DFT-HSE06 predicts that Ca on Y's site next to Ge on Y's site in cubic Y2O3 (Ia-3) (charge +1, spin 1/2, on the Y site with 6 O at a mean 2.28 Å and the Y site with 6 O at a mean 2.28 Å, about C1 symmetry, nucleus: Y with 6 O at 2.24 to 2.36 Å, 4.95 Å from the atom with the most spin) (remark: the isotropic part lacks core polarization) has a ⁸⁹Y isotropic hyperfine coupling constant of -0.85 MHz and an anisotropic ⁸⁹Y hyperfine parameter b (A∥ = a + 2b) of -0.57 MHz.